First-principles data

With HSE06+D3, we obtain for CuAl2AsSe2 [I-4m2] a theoretical band gap of 1.93 eV.

Calculations on Bi4CdSe7 [P-3m1, no. 164] with HSE06 yield a theoretical band gap of 0.89 eV.

With HSE06+D3, we obtain for NbSe7F48 [R-3, no. 148] a theoretical band gap of 1.03 eV.

Calculations on W18Se35S [P3m1, no. 156] with HSE06 yield a theoretical band gap of 1.51 eV.

With HSE06, we obtain for Hf7MoO16 [P1, no. 1] a theoretical band gap of 3.07 eV.

Calculations on NaGaO2 [R-3m] with HSE06 yield a theoretical band gap of 5.03 eV.

Calculations on Y2ZrO5 [Pnma] with PBE0 yield a theoretical band gap of 5.46 eV.

With HSE06, we obtain for CaCO3 [P321] a theoretical band gap of 7.04 eV.

Calculations on InTeS [P21/c, no. 14] with HSE06 yield a theoretical band gap of 0.49 eV.

With HSE06, we obtain for double perovskite Ca2AlNbO6 a theoretical band gap of 5.10 eV.

Calculations on ZrGe2O6 [P-31m, no. 162] with HSE06 yield a theoretical band gap of 5.37 eV.

With GW (G0W0@r²SCAN), we obtain for Li2SiOS2 [Cmc21, no. 36] (start: r²SCAN) a theoretical band gap of 5.93 eV.

Calculations on Ca3VN3 [Cmcm] with DD-r²SCANH yield a theoretical band gap of 2.07 eV.

With r2SCAN, we obtain for Mg4Sb2O9 [P-3c1, no. 165] a theoretical band gap of 3.73 eV.

Calculations on V4AlC3 MAX phase with HSE06 yield a theoretical band gap of 0.00 eV.

Calculations on Li24PtNb7O32 [R3m, no. 160] with r2SCAN yield a theoretical band gap of 0.29 eV.